crystal; symmetry; case; theory; remark; result
Ca3MnN3; Cmcm; neutral missing nitrogen atom (VN) (6-fold site), cell size N_atoms = 56; HSE06 hybrid DFT; doubtful; total magnetization of the cell 1 μB
calcite-type FeBO3; -; neutral boron-on-iron antisite (BFe), cell size N_atoms = 40; DFT-LDA; -; "total magnetization of the cell 5 μB; largest single-site spin moment (m_max) 4.017 μB"
ZrCoNiZn; F-43m; neutral nickel-on-cobalt antisite (NiCo), cell size N_atoms = 32; GGA-PBEsol; doubtful; "total magnetization of the cell 2.8 μB; largest single-site spin moment (m_max) 0.387 μB"
ilmenite ZnSnO3; -; cobalt dopant on a zinc site (CoZn), x_Co = 7.14%; r2SCAN meta-GGA; -; "total magnetization of the cell 3 μB; largest single-site spin moment (m_max) 2.633 μB"
MgAl10O16; R3m; hydrogen dopant on an oxygen site (HO) (site 1 of 8), site fraction 1/16; SCAN; -; "total magnetization of the cell 1 μB; largest single-site spin moment (m_max) 0.215 μB"
Zr6CoCl15; Im-3m; neutral missing chlorine atom (VCl) (site 1 of 2), cell size N_atoms = 44; r2SCAN meta-GGA; -; "total magnetization of the cell 1 μB; largest single-site spin moment (m_max) 0.574 μB"
LaIn2BiTe4; P2/m; titanium dopant on a bismuth site (TiBi), site fraction 1/4; GGA-PBEsol; -; "total magnetization of the cell 0.951 μB; largest single-site spin moment (m_max) 0.785 μB"
SrAs; Immm; neutral missing arsenic atom (VAs), cell size N_atoms = 32; HSE06 hybrid DFT; doubtful; "total magnetization of the cell 0.500 μB; largest single-site spin moment (m_max) 0.058 μB"
LiNbO3-type ZnTiO3; R3c; bismuth dopant on a titanium site (BiTi), site fraction 1/8; r²SCAN+rVV10; -; "total magnetization of the cell 1 μB; largest single-site spin moment (m_max) 0.142 μB"
HfSe3; P21/m; cobalt dopant on a selenium site (CoSe) (site 1 of 3), site fraction 1/24; BEEF-vdW; doubtful: the moment doesn't fit the electron count, so bands are partly filled on this k-mesh; "total magnetization of the cell 0.517 μB; largest single-site spin moment (m_max) 0.507 μB"
LiNi2IO6; R3; neutral iodine-on-lithium antisite (ILi), cell size N_atoms = 40; mTASK; doubtful; total magnetization of the cell 2 μB
Sr2PbO4-type Cd2SnO4; -; silicon dopant on an oxygen site (SiO) (5-fold site), site fraction 1/16; r²SCAN-L; doubtful: the moment doesn't fit the electron count, so bands are partly filled on this k-mesh; "total magnetization of the cell 1.5 μB; largest single-site spin moment (m_max) 0.291 μB"
PdGeS2Se; C2/m; P substituting for S (2-fold site), 1 in 12; vdW-DF2; -; "total magnetization of the cell 0.999 μB; largest single-site spin moment (m_max) 0.332 μB"
Hf2ZrS4Se2; -; neutral missing selenium atom (VSe) (next to 1 Hf and 2 Zr) in a sheet, cell size N_atoms = 27; r²SCAN+D3(BJ)-ATM; doubtful: the moment doesn't fit the electron count, so bands are partly filled on this k-mesh; "total magnetization of the cell 1.5 μB; largest single-site spin moment (m_max) 0.327 μB"
RbKMgCl4; I4mm; bismuth dopant on a magnesium site (BiMg), site fraction 1/5; GGA-PBEsol; -; "total magnetization of the cell 1 μB; largest single-site spin moment (m_max) 0.341 μB"
beta-GaSe; P63/mmc; tungsten dopant on a gallium site (WGa), site fraction 1/16; r²SCAN+D3(BJ); -; "total magnetization of the cell 1 μB; largest single-site spin moment (m_max) 0.702 μB"
ScInO3; R3; phosphorus dopant on an oxygen site (PO) (site 2 of 2), site fraction 1/24; r2SCAN meta-GGA; -; "total magnetization of the cell 1 μB; largest single-site spin moment (m_max) 0.439 μB"
Sr2GeO4; P21/c; Ga substituting for Ge, 1 in 4; GGA-PBEsol; -; "total magnetization of the cell 1 μB; largest single-site spin moment (m_max) 0.492 μB"
GeS2; P42/nmc; Cu substituting for Ge, 1 in 8; r²SCAN+D3(BJ); doubtful: the moment doesn't fit the electron count, so bands are partly filled on this k-mesh; "total magnetization of the cell 1.444 μB; largest single-site spin moment (m_max) 0.226 μB"
MgCdZn2Te4; P3m1; Bi substituting for Te (next to 4 Zn), 1 in 16; r²SCAN+D4; doubtful: the moment doesn't fit the electron count, so bands are partly filled on this k-mesh; "total magnetization of the cell 0.778 μB; largest single-site spin moment (m_max) 0.178 μB"
AlBN2; P3m1; neutral N vacancy (next to 1 B), 36-atom cell; LAK; -; "total magnetization of the cell 1 μB; largest single-site spin moment (m_max) 0.308 μB"
Li2Ti6O13; C2/m; In substituting for Ti (site 2 of 3), 1 in 12; r²SCAN+D3(BJ)-ATM; -; "total magnetization of the cell 1 μB; largest single-site spin moment (m_max) 0.647 μB"
Ba5Nb4O15; P-3m1; gallium dopant on a niobium site (GaNb) (3-fold site), site fraction 1/4; TASK; -; "total magnetization of the cell 2.008 μB; largest single-site spin moment (m_max) 0.593 μB"
glaserite-type K3YV2O8; -; chlorine dopant on an oxygen site (Cl_O) (2-fold site), x_Cl = 12.5%; GGA-PBEsol; -; "total magnetization of the cell 1 μB; largest single-site spin moment (m_max) 0.834 μB"
ordered PbSe0.375Te0.625; P-4m2; neutral missing tellurium atom (VTe) (site 4 of 4), cell size N_atoms = 32; HLE16; -; "total magnetization of the cell 0.001 μB; largest single-site spin moment (m_max) 0.000 μB"
Na2ZnO2; P21/c; neutral missing sodium atom (VNa) (site 2 of 2), cell size N_atoms = 40; r²SCAN+rVV10; -; "total magnetization of the cell 0.926 μB; largest single-site spin moment (m_max) 0.084 μB"
double perovskite Ba2MgUO6; -; indium dopant on a magnesium site (InMg), site fraction 1/4; optB86b-vdW+U; -; "total magnetization of the cell 0.997 μB; largest single-site spin moment (m_max) 1.079 μB"
Cd2HgS2Se; Imm2; As substituting for Se, 1 in 5; DD-r²SCANH; -; "total magnetization of the cell 1 μB; largest single-site spin moment (m_max) 0.231 μB"
SrMoF6; P312; neutral fluorine self-interstitial (F_i), cell size N_atoms = 24; r²SCAN+D3(BJ)-ATM; -; "total magnetization of the cell 5 μB; largest single-site spin moment (m_max) 1.153 μB"
TeSe5; C2; neutral missing tellurium atom (VTe), cell size N_atoms = 36; vdW-DF-cx; doubtful; "total magnetization of the cell 0.127 μB; largest single-site spin moment (m_max) 0.034 μB"
CoSb2O6; P-31m; neutral missing antimony atom (VSb), cell size N_atoms = 27; GGA-PBEsol; "not the ground state; doubtful: the moment doesn't fit the electron count, so bands are partly filled on this k-mesh"; "total magnetization of the cell 10.41 μB; largest single-site spin moment (m_max) 2.312 μB"
CaZnSbH; R3m; tin dopant on an antimony site (SnSb), x_Sn = 12.5%; r2SCAN meta-GGA; doubtful: the moment doesn't fit the electron count, so bands are partly filled on this k-mesh; "total magnetization of the cell 0.555 μB; largest single-site spin moment (m_max) 0.109 μB"